Calculated properties

[GGA-PBEsol] BaCaLa2Rh (space group P4/mmm, No. 123), neutral Ba vacancy, 30-atom cell, from the pure elements: E_form = 1.06 eV
[r²SCAN] NiAuTe4 (space group P2/m, No. 10), neutral H interstitial, 24-atom cell, from the pure elements: E_form = 0.58 eV
[r2SCAN+rVV10] NiGaSn (space group F-43m, No. 216), neutral Ni vacancy, 24-atom cell, from the pure elements: E_form = 1.17 eV
[WC] Sc4AuGa3 (space group P4/mmm, No. 123), neutral antisite Au on the Ga sublattice (site 2 of 2), 32-atom cell, from the pure elements (remark: doubtful: it includes the strain energy of another functional's geometry): E_form = -0.47 eV
[SCAN+rVV10] Y8SiAs4S3 (space group R-3m, No. 166), neutral Ne interstitial, 32-atom cell, from the pure elements (remark: doubtful: it includes the strain energy of another functional's geometry): E_form = 2.62 eV
[r²SCAN] Sr2AgCu3P4 (space group P-4m2, No. 115), neutral Cu vacancy (5-fold site), 30-atom cell, from the pure elements: E_form = 1.06 eV
[GGA-PBEsol] MgTi4N5 (space group Immm), neutral N vacancy (site 2 of 3), 50-atom cell, from the pure elements: E_form = 2.96 eV
[SevenNet-0 (machine-learned potential)] RbMnVBr6 (space group P312), neutral Br vacancy, 27-atom cell, from the pure elements: E_form = 1.33 eV
[HSE] CaPt2Zn (space group C2/m, No. 12), neutral H interstitial, 36-atom cell, from the pure elements (remark: doubtful: it includes the strain energy of another functional's geometry): E_form = 0.13 eV
[r²SCAN] CaMg2Cu2 (space group I4/mmm), neutral Ca-on-Cu antisite, 25-atom cell, from the pure elements: E_form = 1.64 eV
[r2SCAN+SOC] Ba4SrSn3O12 (space group Im-3m, No. 229), neutral antisite Sr on the Ba sublattice, 40-atom cell, from the pure elements (remark: doubtful: it includes the strain energy of another functional's geometry): E_form = 0.43 eV
[r2SCAN+D4] Na2CdSiSe4 (space group I-42m), neutral Cu interstitial, 32-atom cell, from the pure elements: E_form = 2.29 eV
[HSE06+D3(BJ)] HfPt4Se10 (space group P-3m1), neutral Se vacancy (site 2 of 5), 45-atom cell, from the pure elements (remark: doubtful: it includes the strain energy of another functional's geometry): E_form = 2.51 eV
[HSE] ordered Sn0.5Ge0.5Te (space group Cm, No. 8), neutral Te vacancy (site 6 of 8), 48-atom cell, from the pure elements: E_form = 2.38 eV
[GGA-PBEsol] Ti2BN (space group Cmcm, No. 63), neutral N vacancy, 32-atom cell, from the pure elements: E_form = 3.75 eV
[PET-MAD-S 1.6 (machine-learned potential)] PdZn3 (space group C2/m, No. 12), neutral Zn vacancy (site 3 of 3), 32-atom cell, Pd-rich: E_form = 0.25 eV
[r²SCAN] Zr4CuC2N (space group R-3m, No. 166), neutral antisite Cu on the N sublattice, 32-atom cell, from the pure elements: E_form = 5.60 eV
[GGA-PBEsol] CaAgZn4 (space group F-43m, No. 216), neutral Zn vacancy, 24-atom cell, from the pure elements: E_form = 0.27 eV
[PET-OMat-S (machine-learned potential)] Pd5Au2Ag (space group Pbam), neutral Pd vacancy (site 2 of 3), 32-atom cell, from the pure elements: E_form = 1.07 eV
[GGA-PBEsol] IrAsTe (space group P2_1/c, No. 14), neutral Ir vacancy, 24-atom cell, from the pure elements: E_form = 3.07 eV
[HSE] ordered In0.6Ga0.4N (space group Imm2, No. 44), neutral In vacancy (site 1 of 2), 30-atom cell, from the pure elements: E_form = 6.14 eV
[r²SCAN] Hf4CuSi (space group P4/mcc, No. 124), neutral O interstitial, 24-atom cell, from the pure elements (remark: doubtful): E_form = -4.41 eV
[GGA-PBEsol] Ta5Nb2MoC8 (space group C2/m), neutral C vacancy (next to 2 Nb and 4 Ta), 32-atom cell, from the pure elements: E_form = 0.63 eV
[r²SCAN] SrPdP (space group P-6m2), neutral H interstitial, 24-atom cell, from the pure elements: E_form = 0.20 eV
[TM] cesium auride oxide (space group P6_3/mmc, No. 194), neutral O interstitial, 30-atom cell, from the pure elements (remark: doubtful: it includes the strain energy of another functional's geometry): E_form = -0.96 eV
[GGA-PBEsol] Ba3Ge2Te6 (space group I4/mmm, No. 139), neutral Ba interstitial, 33-atom cell, from the pure elements: E_form = -2.10 eV
[MACE-MPA-0+D3(BJ) (machine-learned potential)] Na3NbS2Se2 (space group Fmm2, No. 42), neutral Nb vacancy, 32-atom cell, from the pure elements: E_form = 3.78 eV
[mBEEF] CaPt2O4 (space group P4_2/mmc, No. 131), neutral N interstitial, 28-atom cell, from the pure elements (remark: doubtful: it includes the strain energy of another functional's geometry): E_form = 2.74 eV
[HSE] YRh2Sn (space group P4/mmm, No. 123), neutral antisite Y on the Sn sublattice, 32-atom cell, from the pure elements (remark: doubtful: it includes the strain energy of another functional's geometry): E_form = -0.41 eV
[HSE] Li3PrSb2 (space group P-3m1, No. 164), neutral Li vacancy (12-fold site), 36-atom cell, from the pure elements (remark: doubtful: it includes the strain energy of another functional's geometry): E_form = 1.61 eV
[WC] La6CN2O3 (space group C2/m), neutral La interstitial, 36-atom cell, from the pure elements (remark: doubtful: it includes the strain energy of another functional's geometry): E_form = 5.35 eV
[r2SCAN+rVV10] Ta2VO6 (space group P-31m, No. 162), neutral vanadium interstitial, 27-atom cell, from the pure elements (remark: doubtful: it includes the strain energy of another functional's geometry): E_form = 0.30 eV